DFT results

*N(CH3)2 → *CH3NCH2 + *H on the Co/Si-terminated CoSi2(110) facet by rev-vdW-DF2 → transition-state C–H bond length for the bond being broken 1.58 Å, TS imaginary mode frequency with a frozen slab (absolute value) 838 cm^-1, Q_ads^TS (Bader, net) -0.62 e, ZPE correction to the forward barrier -0.14 eV
reaction IrCp(CO)2* → Ir(cyclo[CCHCHCHCH])(CO)2* + H* on Ir(111) precovered with 5.6 CO per nm², 1.61 nm² cell by rev-vdW-DF2 → transition-state C–H bond length for the bond being broken 1.52 Å, TS imaginary mode frequency with a frozen slab (absolute value) 642 cm^-1, Q_ads^TS (Bader, net) -0.06 e, ZPE correction to the forward barrier -0.14 eV